First-principles data

| Formula | Symmetry | Case | Functional | Remark | Result |
|---|---|---|---|---|---|
| non-crystalline Ga-Zn oxide of metal composition Ga:Zn = 2:1 | - | O atom (bonded to 3 Ga; 2.25 Å from the defect) at an O vacancy (charge +2; the missing O was bonded to 2 Ga and 1 Zn; nearest metals Ga at 2.3 Å, Ga at 2.5 Å, Ga at 2.6 Å, Zn at 3.1 Å and Ga at 3.4 Å) | DFT-r2SCAN | such values missed their lab check; a learned potential made the glass | quadrupole coupling C_Q of ¹⁷O 6.71 MHz; field-gradient asymmetry η 0.16 |
| a bilayer of MoSSe (S-Mo-Se from the bottom) on MoSSe (Se-Mo-S from the bottom) sliding from AbA BcB to AbA CaC stacking | - | under a vertical pressure of 4 GPa, sites lettered from the bottom, anions in capitals | DFT (LDA) | not checked against measurements | energy of a shear domain wall (Frenkel-Kontorova model) 1.635 eV/nm; energy of a tensile domain wall (Frenkel-Kontorova model) 2.614 eV/nm; width of a tensile domain wall (Frenkel-Kontorova model) 3.62 nm |
| neutral hydrolysis in water of the Si–C linkage in SiF3–C6H5 (cluster model of a low-k film as made or after plasma exposure) | - | associative pathway in pure water, 3 extra explicit H2O | LC-ωPBE-D3(BJ)/SMD//B3LYP-D4 | this method missed its lab check; the change with temperature is unreliable | log10 of the Eyring rate per bond in s⁻¹ (80 °C, in pure water) -6.2; log10 of the Eyring rate per bond in s⁻¹ (160 °C, in pure water) -4.2 |
| supported Au_6 cluster on bare RuO2(110) | - | unreacted adsorbed state | r²SCAN+rVV10 | this method missed its lab check; the slab's magnetism may be an artefact | energy of the heaped or upright form less the flat-lying form 0.01 eV |
| corundum (alumina) | - | Ca–H complex (Ca_Al–H_i), q = -1, S = 1/2, approximately C1 symmetry | DFT-HSE06 | this charge is never the stable one | net spin on all the Al atoms 0.02 electrons; net spin on all the Ca atoms 0.00 electrons; net spin on all the H atoms 0.66 electrons; net spin on all the O atoms 0.32 electrons |
| single water molecule incorporated molecularly or as two hydroxyl groups in amorphous indium gallium zinc oxide (In:Ga:Zn = 1:4:1) | - | at a site beside a void where it rests at charge 0 as two hydroxyls, with O bonded to Zn at 2.01 Å, Zn at 2.08 Å, In at 2.17 Å, and O bonded to Ga at 1.98 Å, Ga at 1.98 Å | DFT-r2SCAN | a learned potential made the glass; not checked against measurements, and a related check on crystals missed; one site in one model | energy as two hydroxyls less that as the whole molecule -0.07 eV |
| unpassivated β-Si3N4 (10-10) surface | - | etch step HF(g) → F (on 1 Si) + H (on 1 N), with the surface's N-Si parted (HF splitting its H-F bond, starting over Si and N), simulation box with 1.32 nm² in-plane area | r²SCAN+rVV10 | not checked against measurements | activation barrier (from the adsorbed state) 0.07 eV; transition-state energy (relative to the separated reactants) -0.64 eV; reverse barrier 2.11 eV |
| cubic CaF2 (calcium fluoride) | No. 225 | (100) cleavage, CaF2-type lattice, split-layer cleavage with F outermost on each face | DFT-r2SCAN | this cut was chosen for its relaxed work, and a flat one may break fewer bonds | density of broken bonds 67.7 per nm² |
| RuCp2 adsorbed on bare NiO(100) | - | coverage 0.73 per nm², intact | RPBE-D3//r²SCAN+rVV10 | not checked against measurements; no Hubbard U | adsorption energy (negative if bound) -0.70 eV |
| cubic HfC (hafnium carbide) | No. 225 | under (111)[11-2] shear, all other stress components relaxed | DFT-r2SCAN | - | distance between the Hf-C neighbours that the load stretches most (at 0% shear strain) 2.320 Å; distance between the Hf-C neighbours that the load stretches most (at 1.4% shear strain) 2.328 Å; distance between the Hf-C neighbours that the load stretches most (at 3.5% shear strain) 2.340 Å; distance between the Hf-C neighbours that the load stretches most (at 7% shear strain) 2.362 Å; distance between the Hf-C neighbours that the load stretches most (at 10.5% shear strain) 2.386 Å; distance between the Hf-C neighbours that the load stretches most (at 14% shear strain) 2.413 Å |
| amorphous indium gallium zinc oxide with an atomic ratio of In:Ga:Zn = 5:1:6 | - | Zn atom (bonded to 4 O; to 5 O without the defect; 2.93 Å from the defect) at interstitial H (charge -1; as a hydroxyl; nearest metals Zn at 2.3 Å, Zn at 2.4 Å, Zn at 2.5 Å, In at 2.9 Å and Zn at 2.9 Å) | DFT-r2SCAN | such values missed their lab check; a learned potential made the glass; it may ionize in a larger cell; metals trap two of the electrons, and in HSE06 such forms are almost never as stable as charge +1; includes a lasting rearrangement of the glass | quadrupole coupling C_Q of ⁶⁷Zn 37.4 MHz; field-gradient asymmetry η 0.46 |
| Si0.5Ge0.5(100) bearing OH at the Si end and H at the Ge end of each dimer, zigzagging along the dimer row | - | band of the bend of GeH bonded to Ge and two Si (2 modes per cell) at the reacting site before the step O-H* + Hf(NMe2)4 → O-Hf(NMe2)3* + HNMe2, computational cell 1.2 nm² in area | rev-vdW-DF2 | one random arrangement of the alloy | harmonic wavenumber (intensity-weighted mean) 530 cm-1 |
| cubic ScAl | No. 221 | vacancy-mediated migration of Cr, substitutional on the Al site, paired with V_Al | RPBE on r²SCAN geometries | the same calculation in r2SCAN missed its lab check; the whole cell distorts, so it may depend on the cell's size; an upper bound | activation energy of diffusion at a fixed vacancy concentration 2.51 eV |
| α-cristobalite SiO2(101) with 4.9 × 10¹⁴ NH2 cm⁻² | - | etch step (*O)3Si(OH) + H2O(g) → (*O)2Si(OH)2 + *OH (H2O breaking the Si-O back bond, with a neighbouring group of the surface as the proton's relay), simulation box with 1.63 nm² in-plane area | transition-state theory on HSE06-D3(BJ)//r²SCAN+rVV10 with a CCSD(T) cluster correction | r2SCAN+rVV10 missed its lab check on barriers; a higher saddle may lie on the way; the surface is metastable, as it has a lower form | log10 of the rate of crossing the barrier in s⁻¹ (from the gas at 1 Torr, per free site, 25 °C) -22.2; log10 of the rate of crossing the barrier in s⁻¹ (from the gas at 1 Torr, per free site, 250 °C) -11.9; log10 of the rate of crossing the barrier in s⁻¹ (from the gas at 1 Torr, per free site, 600 °C) -6.3; log10 of the rate constant of crossing the barrier in s⁻¹ (from the adsorbed state, 25 °C) -18.6; log10 of the rate constant of crossing the barrier in s⁻¹ (from the adsorbed state, 250 °C) -5.1; log10 of the rate constant of crossing the barrier in s⁻¹ (from the adsorbed state, 600 °C) 2.0 |
| hydroxylated bixbyite In2O3(111), with 3.4 bridging OH per nm² | - | reaction O-H* + SiCl4 → O-SiCl3* + HCl (first ligand exchange), simulation box cross-sectional area: 1.78 nm2 | RPBE//r²SCAN+rVV10 | not checked against measurements | reaction energy (from the separated reactants to the separated products) -0.30 eV; reaction energy (from the separated reactants to the adsorbed products, before desorption) -0.07 eV; desorption energy of the gaseous product -0.23 eV |
| amorphous Ga-Zn oxide (Ga:Zn = 5:1) | - | O atom (bonded to 3 Ga at 1.91 to 2.05 Å), defect-free, quenched sample 4 | LAK on r²SCAN geometries | such values missed their lab check; a learned potential made the glass | quadrupole coupling C_Q of ¹⁷O 4.39 MHz |
| cubic Cu (copper) | No. 225 | tensile axis ∥ [211], all other σij = 0 | DFT-r2SCAN | - | transverse strain (along [01-1], at 1% tensile strain) -0.5 %; transverse strain (along [01-1], at 2.5% tensile strain) -1.0 %; transverse strain (along [01-1], at 5% tensile strain) -1.8 %; transverse strain (along [01-1], at 7.5% tensile strain) -2.4 % |
| amorphous indium gallium zinc oxide with an atomic ratio of In:Ga:Zn = 2:3:1 | - | H atom (of a hydroxyl; nearest O at 0.974 and 2.01 Å; its O has Ga at 1.91 Å (which has 5 O), In at 2.37 Å (6 O)) at interstitial H (charge +1; as a hydroxyl; nearest metals Ga at 2.3 Å, Ga at 2.6 Å, In at 2.6 Å, In at 3.0 Å and Ga at 3.0 Å) | DFT-r2SCAN | such values missed their lab check, which had only other elements; a learned potential made the glass | quadrupole coupling C_Q of ²H 0.267 MHz; field-gradient asymmetry η 0.09 |
| sphalerite-type GaN with Be and Si occupying 4.17% and 4.17% of the cation sublattice, respectively | - | unstressed, disorder represented by a single Ga44Be2Si2N48 quasirandom cell | DFT (LDA) | not checked against measurements | energy relative to the wurtzite phase 14.5 meV per formula unit |
| cubic boron nitride | - | S–Si complex (S_N–Si_B), ground-state structure at each charge state q | DFT-r2SCAN | the pair may not be bound; not checked against measurements | lowest principal value of the elastic dipole (positive if it expands the crystal) (charge +2, Fermi level at the valence band top) 38.8 eV; middle principal value of the elastic dipole (positive if it expands the crystal) (charge +2, Fermi level at the valence band top) 43.0 eV; highest principal value of the elastic dipole (positive if it expands the crystal) (charge +2, Fermi level at the valence band top) 43.0 eV |
| amorphous-phase Ga2O3 | - | Ga atom (bonded to 4 O; 3.41 Å from the defect) at interstitial H (charge -1; as a hydroxyl; nearest metals Ga at 2.4 Å, Ga at 2.5 Å, Ga at 2.8 Å, Ga at 3.0 Å and Ga at 3.0 Å) | DFT-r2SCAN | such values missed their lab check; a learned potential made the glass; metals trap two of the electrons; includes a lasting rearrangement of the glass | quadrupole coupling C_Q of ⁷¹Ga 9.1 MHz; field-gradient asymmetry η 0.25 |
| adsorbate-free (111) surface of CoSi2 with Si/Co/Si as its top three atomic layers | - | C atom (bonded to H and 2 C; one of 3 alike) of intact adsorbed NiCp2, θ = 0.91 nm⁻² | r²SCAN ΔSCF on r²SCAN+rVV10 geometries | not checked against measurements; partly dissociated, with a bond stretched by over 18% | core-level C 1s binding-energy shift (relative to C bonded to 4 H in gaseous CH4, after adding the adsorbate-free surface's work function) -1.79 eV; initial-state part of the C 1s shift (relative to C bonded to 4 H in gaseous CH4, after adding the adsorbate-free surface's work function) 2.45 eV; final-state (screening) part of the C 1s shift (relative to C bonded to 4 H in gaseous CH4, after adding the adsorbate-free surface's work function) -4.24 eV |
| hydroxylated anatase TiO2(001), with 4.7 terminal OH per nm² | - | reaction O-H* + O-TiBr3* → (O)2TiBr2* + HBr (later ligand exchange; following O-H* + TiBr4 → O-TiBr3* + HBr; the grafted Ti is bonded to one O and one OH of the surface), 1.28 nm² cell | HSE06-D3(BJ)//r²SCAN+rVV10 | r2SCAN+rVV10 missed its lab check on barriers | activation barrier 0.50 eV; reverse barrier (from the adsorbed products) 0.36 eV |
| zinc-blende ZnSe | F-43m | N on Se's site, charge -1, atom: Zn with 1 N at 1.96 Å and 3 Se at 2.55 Å, 2.0 Å from the defect | r²SCAN ΔSCF | such values missed their lab check, which had only other elements | core-level Zn 2p binding-energy shift (relative to the perfect crystal) -0.68 eV; initial-state part of the Zn 2p shift (relative to the perfect crystal) -0.76 eV; final-state (screening) part of the Zn 2p shift (relative to the perfect crystal) 0.08 eV |
| m-hafnium oxide | - | F–Ti complex (F_O–Ti_Hf), 3-fold Hf-coordinated O site, mean distance 2.08 Å, total magnetic moment 1 μB for q = 0 and 2 μB for q = -1 | DFT-HSE06 | the host also self-traps holes; such values missed their lab check | emission width at 0 K (hole capture at charge -1) 0.57 eV |
| a bilayer of ZrSSe (S-Zr-Se from the bottom) on PtSe2 in AbC AbC stacking | - | sites lettered from the bottom, anions in capitals, strained to a common lattice | DFT (LDA) | not checked against measurements | valence band maximum relative to the vacuum above -5.767 eV; conduction band minimum relative to the vacuum above -5.484 eV |
| 4H-silicon carbide | - | Mg–Mg complex (Mg_Si–Mg_Si), hk configuration on the Si sublattice, M = 2 μB (q = 0) and 3 μB (q = -1), metastable geometry in the 0 charge state | HISS | may be a broken-symmetry spin state; the spin is unsure | mass-weighted displacement ΔQ between the charge states (0/-1) 0.86 amu^½ Å; largest displacement of an atom between the charge states (0/-1) 0.08 Å |
| (10-10) surface of AlN with one OH bonded to each surface Al and one H bonded to each surface N | - | recoil ejection of Al(OH) from the surface, T = 0 K, supercell area 0.93 nm², outward normal recoil of the whole Al(OH) species, with its Al atom 2.16 Å deeper than the topmost atom and 3 Al–N bonds to the surface | PBEsol on r²SCAN geometries | not checked against measurements | frozen-atom removal energy (to take neutral Al(OH) far away with every atom frozen) 9.64 eV |
| extra nickel atom in amorphous SiO2 with an OH content of one group per six Si atoms | - | charge state +2, EF at midgap, averaged over the lowest-energy site of each cell | DFT-r2SCAN | not checked against measurements; the glass is a bond-switching model | solution energy (against bulk Ni) 3.29 eV; solution energy (against a free Ni atom) -1.30 eV |
| B-doped InGaZnO4 (R3m, 11.1% of Zn sites substituted, 1.4×10²¹ cm⁻³) | - | crystal with separate Ga and Zn layers, neutral dopants in a periodic supercell, undoped r2SCAN lattice parameters, Cs site symmetry, without SOC | DFT-r2SCAN | not checked against measurements; another form is close in energy, and other methods may prefer it | Fermi level above the conduction band edge (undoped host with as many electrons in jellium) 1.344 eV |
| non-crystalline In-Ga oxide of metal composition In:Ga = 1:5 | - | O atom (neighbours Ga at 1.88 Å (which has 5 O), In at 2.01 Å (4 O), In at 2.09 Å (6 O)), pristine, quenched model 7, 1 eV broadening, energies calibrated against the measured ZnO peak | LAK with a full core hole on r²SCAN geometries | not checked against measurements; a learned potential made the glass | peak cross-section of the O K-edge absorption (1st of 6 peaks) 0.41 Mb; peak cross-section of the O K-edge absorption (2nd of 6 peaks) 0.74 Mb; peak cross-section of the O K-edge absorption (3rd of 6 peaks) 0.86 Mb; peak cross-section of the O K-edge absorption (4th of 6 peaks) 0.66 Mb; peak cross-section of the O K-edge absorption (5th of 6 peaks) 0.49 Mb; peak cross-section of the O K-edge absorption (6th of 6 peaks) 0.45 Mb |
| gas-phase protolysis Ru(C2H5)Cp(CO)2 + H2O2 → Ru(OOH)Cp(CO)2 + C2H6 | - | - | transition-state theory with Eckart tunneling on PBE0-D3(BJ)//ωB97X-D3(BJ) | the same calculation in ωB97M-V missed its lab check on rates | log10 of the rate constant in cm³ molecule⁻¹ s⁻¹ (100 °C, high-pressure limit) -35.5; log10 of the rate constant in cm³ molecule⁻¹ s⁻¹ (200 °C, high-pressure limit) -31.1; log10 of the rate constant in cm³ molecule⁻¹ s⁻¹ (300 °C, high-pressure limit) -28.1; log10 of the rate constant in cm³ molecule⁻¹ s⁻¹ (400 °C, high-pressure limit) -26.0 |